Calculations on the [Bi(CH3N5)(OH)2(H2O)3]⁺ cation in water (distorted octahedral, singlet, ligand bound by 1 ring N, protonated at ring N; ligand, in any protonation state: 5-aminotetrazolate) with ωB97M-V/SMD//B3LYP-D4 with no outer waters yield a Wiberg bond order of the Bi–N(ring) bond of 0.35, a lowest Bi–OH Wiberg bond index of 0.61, a max Wiberg BO for Bi–hydroxo bonds of 0.66, a minimum bismuth–water Wiberg bond index of 0.11 and a largest Bi–O(water) Wiberg bond index of 0.18.